We ran DFT (r2SCAN) on BaRh<sub>2</sub>(SeO<sub>3</sub>)<sub>4</sub> (P2/c, no. 13) and found that its shear modulus is 29.0 GPa, its E-modulus is 75.1 GPa, its Poisson's ratio (μ) is 0.30, its theoretical density is 5.12 g/cm^3, its bulk modulus −V(∂P/∂V) is 59.6 GPa and its A^U is 0.61.